{"formula": "amorphous InGaZnO4 with a low mass density of 4.75 g cm⁻³", "case": "In atom (neighbours O at 2.05, 2.05, 2.11, 2.17 and 2.38 Å; nearest metal In at 3.16 Å; 3.01 Å from the defect) at an O vacancy (charge +1; the missing O was bonded to 3 In; nearest metals In at 2.2 Å, In at 2.3 Å, In at 3.0 Å, Zn at 3.2 Å and In at 3.7 Å)", "xc": "HSE06 on r2SCAN geometries", "remark": "not checked against measurements; a learned potential made the glass; this method's Ga and In couplings were 30 to 70% too small in two measured radicals; the isotropic part lacks core polarization; this form is never the stable one in HSE06", "isotropic ¹¹⁵In hyperfine coupling [MHz]": 243, "principal ¹¹⁵In hyperfine value (smallest in size) [MHz]": 242, "principal ¹¹⁵In hyperfine value (middle in size) [MHz]": 243, "principal ¹¹⁵In hyperfine value (largest in size) [MHz]": 245}